DFT results

Formula, Symmetry, System, Method, Result
fcc silver, -, "+1.6% uniaxial strain along [111], other dimensions held", DFT-PBEsol, ab-plane ρ × λ 8.435 10⁻¹⁶ Ω m²; ρλ product along [001] 8.520 10⁻¹⁶ Ω m²; energy relative to the unstrained structure 2.317 meV per atom; uniaxial stress σ (positive in tension) 2.899 GPa
Sc2WMo, P4mm, -, DFT-r2SCAN, ab-plane ρ × λ 12.36 10⁻¹⁶ Ω m²; ρλ product along [001] 28.16 10⁻¹⁶ Ω m²
tetragonal ordered TaIn0.5Al0.5, I-4m2, -, DFT-r2SCAN, ab-plane ρ × λ 19.23 10⁻¹⁶ Ω m²; ρλ product along [001] 7.810 10⁻¹⁶ Ω m²
tetragonal Ir3Rh, P4/mmm, -, DFT-r2SCAN, ab-plane ρ × λ 3.971 10⁻¹⁶ Ω m²; ρλ product along [001] 4.345 10⁻¹⁶ Ω m²
PtRh, P-6m2, -, mBEEF, ab-plane ρ × λ 4.043 10⁻¹⁶ Ω m²; ρλ product along [001] 3.721 10⁻¹⁶ Ω m²
tetragonal ordered BaZn0.5Cd0.5, P4/mmm, on the lattice of Ba2ZnIn, DFT-PBEsol, ab-plane ρ × λ 14.98 10⁻¹⁶ Ω m²; ρλ product along [001] 14.63 10⁻¹⁶ Ω m²
HfTiCN, R3m, on the lattice of VTiCN, vdW-DF2, ab-plane ρ × λ 8.874 10⁻¹⁶ Ω m²; ρλ product along [001] 8.177 10⁻¹⁶ Ω m²
tetragonal CuNiZn2, P4/mmm, -, DFT-PBEsol, ab-plane ρ × λ 7.329 10⁻¹⁶ Ω m²; ρλ product along [001] 6.772 10⁻¹⁶ Ω m²